We ran r2SCAN on Ti3TaRh (space group C2/m, no. 12) and found that its plasma frequency ωp is 3.58 eV, its root mean square (RMS) electron velocity on the Fermi surface is 2.76 ×10⁵ m/s, its ρ0 × λ is 11.3 ×10⁻¹⁶ Ω m², its minimum plasma frequency is 2.38 eV, its maximum Drude plasma frequency is 5.07 eV and its electrical resistivity times electron mean free path (ρ·λ) for transport along the best axis is 5.88 ×10⁻¹⁶ Ω m². We ran r2SCAN on LaPt2GaAl (space group P4/nmm, no. 129) and found that its plasma frequency ωp is 4.06 eV, its root mean square (RMS) electron velocity on the Fermi surface is 3.64 ×10⁵ m/s, its ρ0 × λ is 12.3 ×10⁻¹⁶ Ω m², its minimum plasma frequency is 2.49 eV, its maximum Drude plasma frequency is 4.66 eV and its electrical resistivity times electron mean free path (ρ·λ) for transport along the best axis is 9.60 ×10⁻¹⁶ Ω m². We ran r2SCAN on Mg3Rh2PtZn3 (space group P-62m, no. 189) and found that its plasma frequency ωp is 4.94 eV, its root mean square (RMS) electron velocity on the Fermi surface is 6.80 ×10⁵ m/s, its ρ0 × λ is 14.2 ×10⁻¹⁶ Ω m², its minimum plasma frequency is 4.76 eV, its maximum Drude plasma frequency is 5.27 eV and its electrical resistivity times electron mean free path (ρ·λ) for transport along the best axis is 11.3 ×10⁻¹⁶ Ω m². We ran r2SCAN on MgNi2Sn4 (space group R-3m, no. 166) and found that its plasma frequency ωp is 5.24 eV, its root mean square (RMS) electron velocity on the Fermi surface is 7.87 ×10⁵ m/s, its ρ0 × λ is 15.0 ×10⁻¹⁶ Ω m², its minimum plasma frequency is 3.92 eV, its maximum Drude plasma frequency is 5.78 eV and its electrical resistivity times electron mean free path (ρ·λ) for transport along the best axis is 12.5 ×10⁻¹⁶ Ω m².